one-shot HSE06 on r2SCAN+rVV10 orbitals and geometries predicts that a substrate-free ZrO2 film 5 cation layers thick, cut parallel to the (111) plane of the non-polar Pbcn crystal (indexed on a 5.0 × 5.6 × 5.2 Å cell, with 1 HF taken up on each face per 48 Å² cell) (remark: not checked against measurements; the Pbcn crystal isn't quite a minimum; it may have no barrier to the lower form; sensitive to the arrangement of H; only metastable; the k-mesh can miss a band edge) has an ionisation potential averaged over the two faces of 8.44 eV, a depth of the conduction band minimum below the vacuum level, averaged over both faces of 2.43 eV and a calculated E_gap (counting any surface states) of 6.01 eV. HSE06 on r2SCAN+rVV10 geometries predicts that a freestanding Hf0.5Zr0.5O2 membrane with (001) faces and 6 cation layers, derived from the polar oIII polymorph (Pca2_1) (polar axis c, Hf and Zr in alternate planes, at +1.5% biaxial strain, bare, faces named by its polarization as cut) (remark: not checked against measurements; the film left that phase as it relaxed, and what it became depends on the search; the k-mesh can miss a band edge) has an ionization potential E_vac − E_VBM at the positively polarized surface of 8.31 eV, an IP (P⁻ surface) of 8.31 eV, an electron affinity of the positive polar surface of 3.21 eV, an electron affinity E_vac − EC on the side with negative bound polarization charge of 3.21 eV and a calculated E_gap (counting any surface states) of 5.10 eV. r2SCAN+rVV10 gives a freestanding HfO2 membrane with (011) faces and 8 cation layers, derived from the polar oIII polymorph (Pca2_1) (polar axis c, with 2 × (OH⁻ added on the positive face and H⁺ added on the negative face) per 37 Å² cell) (remark: the same calculation in HSE06 missed its lab check; it may have no barrier to the lower form; sensitive to the arrangement of H; only metastable; the k-mesh can miss a band edge) an E_vac − E_VBM(bulk) at the positive polar surface of 6.14 eV and an ionisation potential from the bulk valence band maximum at the negatively polarised face of 5.43 eV.